compound  symmetry  system  theory  remark  result
YPt2Al  P63/mmc  -  r2SCAN+SOC  -  DOS near E_F (about ±0.2 eV) 0.502 states/eV per atom
NbWPtCu  Pmm2, #25  -  DFT (PBEsol)  -  DOS near E_F (about ±0.2 eV) 0.699 states/eV per atom; avg. Fermi velocity v_F 3.835 10⁵ m/s
Y2AuPd3  P4mm, #99  -  TM  doubtful  DOS near E_F (about ±0.2 eV) 0.443 states/eV per atom
NbW2Al6  C222, #21  -  DFT (LDA)  -  DOS near E_F (about ±0.2 eV) 0.775 states/eV per atom
Y3PtLi2  P-3m1, #164  on the lattice of Y3PtZn2  DFT (r2SCAN)  -  DOS near E_F (about ±0.2 eV) 0.573 states/eV per atom
CeNiAl  P-62m, #189  on the lattice of CeNiCd  SG4  doubtful: the average over energy may be far from the value at the Fermi level itself, and can even change the other way  DOS near E_F (about ±0.2 eV) 1.992 states/eV per atom
Lu3Zn4Si2  P-62m  -  hybrid DFT (HSE06)  -  DOS near E_F (about ±0.2 eV) 0.296 states/eV per atom; arithmetic mean of the Voigt and Reuss shear moduli 68.89 GPa; Hill-averaged Young's modulus 164.0 GPa; elastic stiffness coefficient c11 162.8 GPa; elastic stiffness coefficient c12 41.90 GPa; elastic stiffness coefficient c13 55.29 GPa
Nb6AgHg3  Amm2, #38  -  HSEsol+SOC  -  DOS near E_F (about ±0.2 eV) 0.388 states/eV per atom
Ta5Nb2  I4/mmm  -  rSCAN  -  DOS near E_F (about ±0.2 eV) 1.329 states/eV per atom
AuCuZn2  Pmmn, #59  -0.8% biaxial strain in the (001) plane  r2SCAN+SOC  -  DOS near E_F (about ±0.2 eV) 0.281 states/eV per atom
Fe6GaGe  P-6m2, #187  -  DFT (r2SCAN)  -  DOS near E_F (about ±0.2 eV) 0.541 states/eV per atom; degree of spin polarisation around E_F -27.81 %; maximum local spin moment 2.622 Bohr magnetons
VTi2Si2C5  P3m1, #156  +3% biaxial strain in the (11-20) plane  AM05  -  DOS near E_F (about ±0.2 eV) 0.511 states/eV per atom; degree of spin polarisation around E_F 23.93 %; maximum local spin moment 0.356 Bohr magnetons